Relaxed structures from a DFT study of these cases:
- N on O's site with added H near the interface of amorphous Al2O3 on amorphous InGa3Zn2O8
- N on O's site near the interface of amorphous Al2O3 on amorphous InGa3Zn2O8

They can include metastable forms and reference structures, such as a clean host or a free molecule. Learned potentials proposed many of the starting structures, and made any amorphous part.

A periodic cell (Al52Ga30HIn10NO157Zn20, charge +6), relaxed in r2SCAN:
271
Lattice="11 0 0 0 11 0 0 0 25.3497" pbc="T T T"
Ga 8.252 3.908 0.247
O 7.791 9.381 0.24
O 0.254 9.898 0.344
In 2.471 3.861 0.403
O 5.47 7.078 0.401
Zn 7.358 0.312 0.699
Zn 3.577 0.723 0.778
Ga 9.521 9.157 0.928
Ga 5.49 5.215 0.977
Ga 3.375 7.247 0.997
O 8.783 5.535 1.053
O 5.802 3.259 1.222
O 3.623 5.397 1.189
In 10.854 6.213 1.202
O 1.479 7.72 1.206
O 8.969 2.904 1.629
Zn 10.917 2.932 1.714
O 0.312 1.053 1.784
O 2.938 2.337 1.767
Zn 1.428 9.627 1.952
O 3.155 10.38 2.082
O 8.912 10.593 2.149
O 6.207 0.464 2.294
O 9.768 7.827 2.299
O 0.59 4.592 2.395
Ga 6.011 2.22 2.688
Zn 8.148 6.487 2.672
O 3.9 7.804 2.715
O 5.949 5.612 2.803
Ga 10.209 0.465 3.136
O 7.121 8.097 3.052
Zn 8.699 3.82 3.25
Ga 5.527 7.367 3.437
Ga 2.738 2.126 3.548
In 7.238 10.091 3.501
O 0.288 9.9 3.618
Ga 3.793 10.222 3.741
O 4.585 2.686 3.919
Zn 4.678 4.731 3.928
Ga 10.549 8.152 3.932
O 7.235 2.676 3.993
O 0.863 6.879 3.985
Ga 1.119 4.987 4.11
O 8.715 5.414 4.243
Zn 2.734 7.272 4.227
O 9.984 1.946 4.276
O 5.396 9.892 4.549
O 2.791 0.621 4.628
O 1.647 3.131 4.596
O 3.037 5.357 4.761
O 2.923 9.026 5.024
O 8.569 10.831 4.962
Ga 8.296 1.692 5.192
Zn 1.363 10.211 5.171
O 5.094 7.28 5.273
Ga 5.463 2.656 5.588
O 9.94 8.238 5.637
O 5.854 4.446 5.715
Zn 10.787 2.96 5.83
O 0.43 4.888 5.888
Ga 4.545 8.919 6.023
O 6.622 1.353 6.125
In 7.898 5.142 6.141
O 8.786 3.04 6.492
In 2.367 4.109 6.498
Zn 4.789 5.915 6.605
Zn 10.785 6.633 6.557
In 9.051 9.739 6.716
Zn 2.619 0.986 6.814
O 4.008 2.554 6.837
O 4.421 10.611 7.019
O 1.144 10.671 6.979
Ga 6.221 0.02 7.305
O 7.039 9.388 7.268
O 1.162 2.545 7.353
O 1.235 7.594 7.413
O 9.213 6.021 7.464
O 6.432 6.136 7.659
O 4.218 8.23 7.832
O 3.315 5.335 7.934
O 9.087 0.437 8.015
Ga 0.97 9.241 8.079
In 8.225 2.287 8.457
Zn 2.696 7.124 8.525
Ga 4.592 2.155 8.605
O 10.153 9.179 8.616
O 6.233 1.292 8.733
In 6.243 8.009 8.746
Ga 3.928 9.978 8.779
O 3.336 0.886 8.971
Ga 0.599 2.69 9.088
Ga 6.096 5.032 9.106
Zn 9.253 5.096 9.095
O 7.568 4.076 9.312
O 9.925 3.265 9.534
O 4.823 3.691 9.526
O 2.204 9.541 9.523
O 5.491 9.771 9.74
Ga 9.778 10.95 9.732
O 1.687 4.031 9.94
Ga 3.401 4.809 9.863
O 4.993 6.359 9.864
Ga 9.487 8.018 9.934
O 0.317 1.045 9.989
O 7.749 7.506 10.07
Zn 2.102 0.463 10.367
O 10.029 6.33 10.443
O 1.96 7.102 10.43
O 8.342 0.995 10.517
Zn 6.442 0.274 10.564
O 9.838 9.511 11.075
In 0.794 5.55 11.156
O 3.408 2.138 11.373
Ga 2.069 8.679 11.493
In 9.232 2.51 11.625
Ga 4.614 6.838 11.606
Zn 8.036 6.255 11.678
O 3.524 5.283 11.755
O 3.838 8.421 12.023
H 0.782 2.942 12.095
O 2.183 10.539 12.07
O 5.481 0.599 12.214
O 0.034 3.547 12.215
O 8.416 4.401 12.188
N 3.225 2.624 12.459
O 6.173 6.723 12.525
Ga 9.88 9.016 12.859
O 10.431 1.011 12.982
O 2.094 2.354 13.02
O 0.722 8.42 12.963
Zn 4.63 9.94 12.969
Ga 1.158 0.56 13.144
O 8.607 7.683 13.053
Zn 4.423 4.367 13.18
O 0.484 5.786 13.189
Ga 6.213 1.696 13.447
O 8.092 2.003 13.639
O 6.061 3.529 13.551
Ga 6.887 7.944 13.727
Al 7.829 3.997 13.794
Al 10.983 4.288 13.874
O 6.436 9.726 13.924
Al 0.813 7.141 14.225
O 9.739 9.905 14.485
Ga 9.402 0.822 14.618
O 9.479 4.047 14.701
O 3.463 9.136 14.666
O 7.483 5.501 14.787
O 1.844 0.663 14.887
O 4.261 5.5 14.933
O 2.224 6.676 15.118
O 5.535 1.191 15.158
O 1.071 4.012 15.234
O 5.758 7.412 15.238
O 10.429 7.128 15.335
Al 3.855 7.47 15.251
Al 6.429 10.658 15.438
O 3.267 3.083 15.548
Al 2.284 10.084 15.513
Al 1.541 2.292 15.708
Al 2.667 4.88 15.663
Al 5.902 5.574 15.656
Al 8.876 6.265 15.69
O 10.573 1.865 15.788
O 8.049 0.208 15.945
Al 9.967 8.812 15.932
O 8.307 7.991 16.074
O 0.754 9.379 16.095
Al 4.799 2.503 16.208
Al 9.7 3.359 16.425
O 5.848 3.924 16.48
O 5.731 9.582 16.608
Al 6.675 8.025 16.801
O 8.123 2.695 17.034
O 9.007 5.022 16.991
O 3.894 7.67 17.085
O 2.957 10.371 17.175
O 6.662 6.169 17.263
Al 7.32 4.261 17.445
O 2.516 5.153 17.444
Al 7.994 1.019 17.543
O 1.652 2.232 17.542
Al 4.331 9.316 17.624
O 4.381 1.765 17.75
Al 1.021 9.456 17.855
O 10.56 3.362 18.094
Al 2.793 0.96 18.196
Al 2.841 6.771 18.213
O 10.232 9.006 18.172
O 6.605 0.423 18.405
O 9.498 0.693 18.429
Al 1.234 4.262 18.388
O 1.481 7.874 18.375
Al 0.04 1.644 18.477
O 6.879 8.356 18.53
O 1.055 0.057 18.598
O 0.184 5.66 18.598
Al 9.519 4.974 18.983
Al 7.289 6.668 19.005
O 7.618 4.579 19.147
O 9.033 6.747 19.123
Al 10.767 7.334 19.058
Al 5.26 1.345 19.313
O 4.621 9.431 19.325
Al 9.529 10.185 19.407
Al 6.429 9.795 19.612
O 3.431 0.801 19.826
O 3.582 6.589 19.793
O 1.97 4.101 20.037
O 0.6 1.815 20.169
O 6.09 2.672 20.221
O 6.07 6.2 20.172
O 8.066 10.087 20.278
Al 1.082 0.074 20.532
Al 6.246 4.449 20.576
O 2.12 9.637 20.587
O 5.707 0.228 20.7
O 9.896 4.606 20.686
O 0.191 7.396 20.765
Al 3.848 10.237 20.827
O 10.531 10.271 20.805
Al 3.015 5.321 20.852
Al 5.063 7.375 21.046
O 6.309 8.671 21.233
Al 1.358 2.917 21.271
O 4.444 4.418 21.406
Al 6.699 1.549 21.611
Al 0.126 5.731 21.616
Al 1.742 8.101 21.56
O 3.689 8.35 21.825
O 1.918 6.201 21.92
Al 7.664 9.574 21.94
O 8.356 2.275 21.984
Al 8.929 4.115 22.121
O 7.263 4.763 22.059
O 1.049 0.389 22.304
O 2.718 2.36 22.285
O 0.525 3.944 22.406
Al 10.661 10.175 22.645
O 3.931 10.874 22.593
Al 4.195 3.217 22.673
O 9.147 9.027 22.746
O 7.1 0.062 22.828
O 5.166 6.62 22.808
O 5.661 2.265 22.897
O 9.841 5.903 22.853
Al 2.51 0.766 23.12
O 0.87 8.813 23.059
Al 6.604 5.763 23.369
Al 9.307 7.42 23.547
Al 4.24 8.001 23.489
Al 8.747 1.682 23.626
Al 5.427 10.876 23.579
O 9.319 3.548 23.938
O 7.594 7.124 23.944
O 10.053 0.513 23.961
Al 0.078 3.969 24.085
O 5.483 9.153 24.06
O 4.082 3.448 24.422
O 2.922 7.971 24.629
O 6.589 4.587 24.741
O 2.151 0.515 24.789
Al 5.74 2.595 24.799
Al 1.081 8.392 24.81
O 7.546 1.96 24.917
O 5.196 0.835 25.049
O 0.915 5.189 25.013
O 10.294 7.718 24.99
Al 6.636 8.195 25.029
O 0.614 2.62 25.103
Al 0.444 0.757 25.31

A periodic cell (Al52Ga30HIn10NO157Zn20, charge +5, net moment 1 μB), relaxed in r2SCAN:
271
Lattice="11 0 0 0 11 0 0 0 25.3497" pbc="T T T"
Ga 8.251 3.906 0.233
O 7.781 9.373 0.238
O 0.253 9.901 0.344
In 2.473 3.854 0.366
O 5.48 7.071 0.41
Zn 7.332 0.304 0.695
Zn 3.575 0.722 0.773
Ga 9.512 9.162 0.92
Ga 5.487 5.213 0.973
O 8.757 5.541 1.05
Ga 3.365 7.24 0.994
O 5.782 3.257 1.217
O 3.616 5.39 1.172
In 10.833 6.216 1.195
O 1.47 7.718 1.204
O 8.966 2.913 1.623
Zn 10.914 2.943 1.698
O 0.299 1.061 1.774
O 2.927 2.345 1.757
Zn 1.417 9.623 1.953
O 3.138 10.393 2.089
O 8.886 10.595 2.143
O 6.174 0.463 2.29
O 9.743 7.83 2.294
O 0.54 4.609 2.41
Ga 5.98 2.221 2.688
Zn 8.125 6.491 2.673
O 3.878 7.805 2.711
O 5.921 5.611 2.809
Ga 10.186 0.474 3.116
O 7.096 8.099 3.088
Zn 8.681 3.824 3.246
Ga 5.498 7.364 3.445
Ga 2.699 2.143 3.535
In 7.197 10.098 3.506
O 0.261 9.906 3.608
Ga 3.756 10.247 3.755
O 4.553 2.681 3.926
Zn 4.647 4.725 3.925
Ga 10.521 8.158 3.927
O 7.215 2.678 3.974
O 0.849 6.899 3.991
Ga 1.088 5.007 4.115
O 8.677 5.416 4.247
Zn 2.723 7.287 4.24
O 9.956 1.939 4.268
O 2.731 0.64 4.623
O 1.616 3.153 4.585
O 5.352 9.939 4.582
O 3.011 5.365 4.765
O 2.884 9.051 5.024
O 8.527 10.833 4.956
Ga 8.257 1.693 5.181
Zn 1.301 10.199 5.184
O 5.024 7.314 5.271
Ga 5.41 2.659 5.609
O 9.909 8.252 5.628
O 5.81 4.446 5.711
Zn 10.751 2.967 5.814
O 0.393 4.903 5.891
O 6.575 1.357 6.119
Ga 4.496 8.96 6.051
In 7.859 5.145 6.152
O 8.75 3.044 6.46
In 2.323 4.13 6.512
Zn 4.739 5.929 6.582
Zn 10.746 6.649 6.571
Zn 2.582 0.999 6.748
In 8.965 9.72 6.707
O 3.958 2.557 6.864
O 1.125 10.677 6.989
O 4.328 10.679 7.064
O 6.93 9.389 7.21
Ga 6.156 0.044 7.324
O 1.139 2.533 7.314
O 1.196 7.611 7.422
O 9.163 6.058 7.464
O 6.377 6.169 7.627
O 4.141 8.288 7.844
O 3.295 5.352 7.927
O 8.97 0.407 7.998
Ga 0.909 9.255 8.096
In 8.169 2.295 8.432
Zn 2.654 7.131 8.541
Ga 4.534 2.17 8.636
O 10.081 9.169 8.592
O 6.18 1.324 8.731
In 6.188 8.028 8.728
Ga 3.861 10.021 8.837
Ga 0.524 2.71 9.035
Ga 6.023 5.069 9.086
Zn 9.209 5.101 9.091
O 3.339 0.91 9.177
O 7.494 4.109 9.208
O 9.843 3.265 9.403
O 4.769 3.713 9.557
O 2.114 9.577 9.561
O 5.473 9.799 9.714
Ga 9.7 10.953 9.719
O 1.593 4.102 9.841
O 4.959 6.434 9.824
O 0.232 1.054 9.901
Ga 3.322 4.801 9.882
Ga 9.418 8.02 9.933
O 7.677 7.505 10.073
Zn 1.961 0.468 10.442
O 9.971 6.341 10.449
O 1.952 7.107 10.448
O 8.271 0.999 10.492
Zn 6.39 0.292 10.576
O 9.802 9.505 11.053
In 0.732 5.572 11.186
N 2.99 2.4 11.454
Ga 4.475 6.959 11.516
Ga 1.956 8.747 11.509
In 9.137 2.462 11.678
O 3.534 5.309 11.738
Zn 7.973 6.232 11.668
H 0.625 3.02 11.837
O 3.763 8.568 11.929
O 10.875 3.615 11.972
O 8.24 4.376 12.131
O 5.411 0.653 12.205
O 1.975 10.635 12.165
O 3.598 2.397 12.422
O 5.967 6.691 12.574
Ga 9.849 9.015 12.845
O 10.257 0.896 12.919
O 0.647 8.25 12.884
O 8.5 7.709 12.985
Zn 4.554 9.995 13.015
Zn 4.716 4.8 13.154
O 0.748 5.546 13.248
Ga 1.059 0.802 13.291
Ga 6.129 1.757 13.456
O 8.008 2.011 13.632
O 6.034 3.582 13.638
O 1.292 2.598 13.734
Ga 6.806 7.953 13.703
Al 7.86 3.98 13.809
Al 0.201 3.993 13.884
O 6.374 9.746 13.901
Al 0.841 6.999 14.186
O 9.744 9.867 14.476
Ga 9.359 0.813 14.622
O 9.553 3.976 14.584
O 3.488 9.085 14.665
O 7.511 5.485 14.797
O 1.917 0.589 14.963
O 4.288 5.569 15.019
O 5.486 1.206 15.153
O 2.225 6.694 15.188
O 10.425 7.095 15.222
Al 3.885 7.441 15.302
O 5.822 7.43 15.268
Al 6.391 10.678 15.423
O 3.254 3.171 15.55
Al 2.295 10.017 15.527
Al 1.556 2.327 15.577
O 0.905 4.135 15.658
Al 2.628 4.909 15.745
Al 5.944 5.584 15.72
Al 8.909 6.25 15.67
O 10.547 1.784 15.813
O 8.016 0.203 15.914
Al 10.02 8.764 15.867
O 8.379 7.977 16.109
O 0.763 9.316 16.121
Al 4.775 2.553 16.195
Al 9.844 3.394 16.36
O 5.879 3.929 16.517
O 5.76 9.592 16.623
Al 6.742 8.048 16.813
O 8.202 2.691 16.978
O 9.061 5.012 16.952
O 3.951 7.662 17.122
O 2.965 10.319 17.198
O 6.719 6.185 17.28
Al 7.399 4.218 17.424
Al 8.028 1.028 17.511
O 1.657 2.238 17.527
O 2.629 5.164 17.526
Al 4.361 9.311 17.64
O 4.385 1.764 17.721
Al 1.044 9.433 17.88
O 10.55 3.352 18.133
Al 2.79 0.959 18.159
Al 1.271 4.224 18.315
Al 2.898 6.774 18.256
O 10.28 8.973 18.251
O 6.636 0.441 18.402
O 9.511 0.663 18.42
Al 0.052 1.635 18.437
O 1.534 7.862 18.415
O 6.938 8.367 18.546
O 1.069 0.048 18.595
O 0.232 5.642 18.591
Al 9.58 4.927 18.969
Al 7.338 6.659 18.999
O 7.657 4.545 19.133
O 9.076 6.703 19.129
Al 10.802 7.309 19.066
Al 5.27 1.344 19.282
O 4.655 9.409 19.342
Al 9.545 10.172 19.412
Al 6.457 9.8 19.616
O 3.458 0.789 19.791
O 3.637 6.605 19.842
O 1.986 4.097 20.022
O 0.605 1.802 20.158
O 6.095 2.667 20.213
O 6.119 6.2 20.172
O 8.082 10.101 20.298
Al 1.082 0.074 20.524
Al 6.28 4.443 20.546
O 2.132 9.643 20.596
O 5.72 0.228 20.695
O 9.919 4.594 20.697
Al 3.032 5.306 20.847
O 0.21 7.38 20.782
Al 3.86 10.243 20.814
O 10.538 10.267 20.819
Al 5.073 7.371 21.027
Al 1.368 2.917 21.239
O 6.324 8.667 21.248
O 4.468 4.411 21.397
Al 6.704 1.544 21.59
Al 0.15 5.715 21.617
Al 1.76 8.095 21.559
O 3.698 8.353 21.83
O 1.944 6.188 21.926
Al 7.678 9.57 21.945
O 8.362 2.259 21.975
Al 8.937 4.086 22.105
O 7.278 4.746 22.051
O 1.053 0.384 22.308
O 2.73 2.349 22.259
O 0.554 3.932 22.407
Al 4.208 3.202 22.646
Al 10.673 10.168 22.641
O 3.941 10.877 22.588
O 7.117 0.062 22.84
O 5.173 6.614 22.808
O 9.157 9.018 22.755
O 5.671 2.25 22.891
O 9.879 5.887 22.877
Al 2.515 0.767 23.109
O 0.88 8.806 23.064
Al 6.61 5.75 23.351
Al 9.319 7.408 23.541
Al 4.245 7.995 23.482
Al 8.73 1.655 23.617
Al 5.435 10.873 23.571
O 9.316 3.536 23.929
O 7.603 7.108 23.936
O 10.051 0.507 23.963
Al 0.069 3.981 24.07
O 5.485 9.149 24.061
O 4.082 3.434 24.399
O 2.929 7.968 24.632
O 6.583 4.576 24.731
O 2.153 0.525 24.783
Al 5.739 2.593 24.789
Al 1.082 8.389 24.809
O 7.542 1.956 24.919
O 5.199 0.829 25.048
O 0.908 5.189 25.02
O 10.29 7.721 24.993
Al 6.639 8.18 25.015
O 0.61 2.629 25.095
Al 0.441 0.762 25.298

A periodic cell (Al52Ga30HIn10NO157Zn20, charge +6), relaxed in r2SCAN:
271
Lattice="11 0 0 0 11 0 0 0 25.3497" pbc="T T T"
Ga 8.282 3.874 0.227
O 7.818 9.38 0.243
In 2.501 3.863 0.394
O 5.51 7.079 0.433
O 0.288 9.903 0.353
Zn 7.362 0.306 0.654
Zn 3.61 0.699 0.759
Ga 9.554 9.152 0.908
Ga 5.516 5.209 0.979
O 8.814 5.505 1.014
Ga 3.406 7.252 1.027
O 5.819 3.24 1.234
O 3.649 5.397 1.201
In 10.874 6.203 1.156
O 1.505 7.714 1.216
O 8.989 2.861 1.615
O 2.992 2.329 1.746
Zn 10.93 2.937 1.697
O 0.366 1.059 1.797
Zn 1.451 9.615 1.959
O 3.174 10.374 2.08
O 6.225 0.417 2.244
O 8.957 10.562 2.161
O 9.783 7.801 2.263
O 0.619 4.601 2.359
Zn 8.169 6.449 2.622
Ga 5.97 2.154 2.675
O 5.946 5.573 2.821
O 3.928 7.817 2.758
Ga 10.256 0.442 3.123
O 7.145 8.043 3.086
Zn 8.664 3.708 3.25
Ga 2.712 2.059 3.506
Ga 5.548 7.316 3.478
In 7.253 10.053 3.454
O 0.324 9.879 3.64
Ga 3.798 10.139 3.737
O 4.567 2.588 3.945
Zn 4.659 4.631 3.878
Ga 10.554 8.14 3.888
O 7.189 2.559 4.014
O 0.897 6.899 4.015
Ga 1.14 4.998 4.067
O 8.699 5.337 4.173
O 9.943 1.884 4.277
Zn 2.779 7.271 4.306
O 1.636 3.108 4.531
O 5.422 9.944 4.537
O 2.75 0.56 4.595
O 3.045 5.329 4.712
O 8.521 10.759 4.993
O 3.014 9.008 5.106
Ga 8.256 1.598 5.207
Zn 1.374 10.076 5.236
O 5.148 7.285 5.327
Ga 5.462 2.549 5.617
O 9.856 8.19 5.554
Zn 10.788 2.941 5.743
O 5.821 4.363 5.667
O 0.416 4.87 5.834
In 7.817 5.113 6.029
Ga 4.735 9 6.081
O 6.652 1.345 6.326
O 8.769 3.031 6.423
In 2.353 4.056 6.434
Zn 10.724 6.603 6.455
Zn 2.712 0.901 6.637
Zn 4.787 5.839 6.555
In 8.827 9.549 6.682
O 3.956 2.514 6.855
O 1.235 10.644 7.036
O 6.758 9.236 7.083
O 4.411 10.705 7.106
O 1.128 2.511 7.264
O 9.079 6.089 7.314
O 1.112 7.63 7.344
Ga 6.268 10.992 7.642
O 6.373 5.977 7.714
O 3.319 5.289 7.818
O 4.146 8.304 7.896
O 8.49 0.232 8.113
Ga 0.847 9.236 8.108
In 8.054 2.326 8.278
Zn 2.649 7.084 8.256
O 10.017 9.184 8.516
Ga 4.405 2.201 8.666
In 6.169 7.935 8.722
O 6.096 1.499 8.847
Ga 3.861 10.01 8.832
Ga 0.487 2.699 8.956
Zn 9.129 5.218 8.951
O 9.807 3.353 9.23
Ga 5.976 4.98 9.22
O 3.328 0.851 9.283
O 7.493 4.05 9.509
O 5.626 9.947 9.521
O 4.612 3.743 9.63
O 2.024 9.467 9.665
Ga 9.494 0.022 9.781
O 0.075 1.044 9.767
Ga 3.216 4.957 9.886
O 5.071 6.451 9.919
Ga 9.448 8.069 9.926
O 1.638 3.821 9.995
O 7.716 7.528 10.028
O 2.228 6.567 10.143
O 10.077 6.379 10.243
Zn 1.772 0.444 10.281
Zn 6.292 0.458 10.626
O 8.186 1.167 10.564
O 9.744 9.575 11.002
In 0.682 5.456 11.071
In 8.673 3.057 11.2
Ga 4.396 6.971 11.547
Ga 1.962 9.012 11.616
Zn 7.783 6.523 11.731
H 0.145 2.788 11.758
O 3.74 8.645 11.844
O 3.607 5.3 11.883
N 2.567 2.47 11.987
O 10.588 3.538 11.997
O 2.06 10.847 12.117
O 8.127 4.715 12.245
O 5.324 0.769 12.258
O 3.599 2.704 12.281
O 5.911 6.878 12.651
O 0.659 8.377 12.818
Ga 9.822 9.371 12.893
O 10.265 0.433 12.958
O 8.476 7.967 12.973
O 0.644 5.567 13.116
Zn 4.548 10.056 13.052
Zn 4.862 4.949 13.246
Ga 0.999 0.718 13.355
Ga 6.199 1.776 13.518
O 8.072 2.096 13.637
O 1.278 2.578 13.576
O 6.063 3.601 13.656
Al 0.129 4.018 13.821
Ga 6.828 8.097 13.798
Al 7.853 4.042 13.868
O 6.345 9.879 13.951
Al 0.814 7.029 14.07
Ga 9.312 0.807 14.634
O 9.537 4.165 14.641
O 3.496 9.138 14.629
O 9.657 9.848 14.689
O 7.471 5.524 14.863
O 1.936 0.628 14.966
O 2.243 6.711 15.018
O 4.318 5.624 15.098
O 5.467 1.267 15.19
O 10.465 7.092 15.195
Al 3.886 7.483 15.285
O 5.838 7.502 15.321
O 3.266 3.203 15.497
O 0.951 4.148 15.509
Al 6.356 10.752 15.505
Al 1.582 2.367 15.576
Al 8.965 6.203 15.637
Al 2.329 10.053 15.554
O 10.552 1.89 15.653
Al 2.632 4.957 15.685
Al 5.948 5.655 15.818
O 7.97 0.304 15.943
Al 10.052 8.714 15.976
O 0.827 9.308 16.129
Al 4.777 2.617 16.217
O 8.416 7.904 16.165
Al 9.824 3.433 16.373
O 5.883 3.974 16.566
O 5.778 9.615 16.675
Al 6.792 8.077 16.858
O 8.217 2.74 17.005
O 9.065 5.049 17.007
O 3.891 7.711 17.1
O 3.014 10.366 17.2
O 6.688 6.227 17.368
Al 8.028 1.083 17.546
O 1.665 2.22 17.473
Al 7.401 4.262 17.471
O 2.579 5.208 17.473
O 4.385 1.832 17.744
Al 4.373 9.323 17.671
Al 1.064 9.45 17.885
O 10.602 3.372 18.097
Al 2.814 0.985 18.158
O 10.278 8.994 18.199
Al 1.271 4.28 18.343
Al 2.887 6.796 18.255
O 6.636 0.488 18.419
O 9.541 0.698 18.4
O 1.529 7.887 18.45
Al 0.089 1.658 18.453
O 1.091 0.06 18.597
O 0.225 5.677 18.609
O 6.985 8.421 18.582
Al 9.572 4.976 18.996
Al 7.352 6.713 19.051
Al 10.809 7.34 19.102
O 7.679 4.57 19.176
O 9.086 6.747 19.191
Al 5.273 1.387 19.303
O 4.678 9.416 19.366
Al 9.56 10.202 19.4
Al 6.475 9.843 19.642
O 3.471 0.806 19.792
O 3.655 6.612 19.82
O 2.018 4.117 20.013
O 0.645 1.823 20.154
O 6.11 2.697 20.226
O 6.14 6.23 20.213
O 8.107 10.161 20.308
Al 1.115 0.085 20.522
Al 6.298 4.469 20.576
O 2.165 9.656 20.602
O 5.729 0.258 20.708
O 9.954 4.598 20.7
Al 3.063 5.329 20.848
O 0.23 7.403 20.808
Al 3.884 10.265 20.824
O 10.571 10.267 20.797
Al 5.105 7.402 21.059
Al 1.406 2.933 21.241
O 6.357 8.702 21.263
O 4.489 4.436 21.413
Al 6.726 1.571 21.598
Al 0.178 5.726 21.631
Al 1.792 8.11 21.57
O 3.723 8.357 21.847
O 1.971 6.203 21.924
O 8.389 2.274 21.968
Al 7.716 9.598 21.953
Al 8.966 4.105 22.114
O 7.304 4.759 22.073
O 1.074 0.404 22.299
O 2.762 2.361 22.26
O 0.592 3.944 22.405
Al 10.706 10.175 22.636
O 3.963 10.885 22.593
Al 4.229 3.225 22.663
O 9.192 9.028 22.75
O 7.148 0.083 22.848
O 5.207 6.632 22.83
O 5.694 2.275 22.897
O 9.889 5.89 22.871
Al 2.538 0.777 23.108
O 0.924 8.83 23.07
Al 6.639 5.76 23.375
Al 9.343 7.414 23.537
Al 4.271 8.006 23.504
Al 8.762 1.657 23.604
Al 5.461 10.88 23.569
O 9.357 3.53 23.924
O 10.08 0.506 23.964
O 7.634 7.119 23.955
Al 0.111 3.963 24.07
O 5.514 9.161 24.074
O 4.105 3.449 24.416
O 6.603 4.579 24.749
O 2.964 7.979 24.657
O 2.179 0.519 24.779
Al 5.761 2.603 24.793
Al 1.125 8.4 24.813
O 7.572 1.97 24.905
O 5.23 0.837 25.04
O 0.957 5.185 24.991
O 10.333 7.726 24.977
Al 6.665 8.19 25.029
O 0.637 2.621 25.109
Al 0.475 0.759 25.306
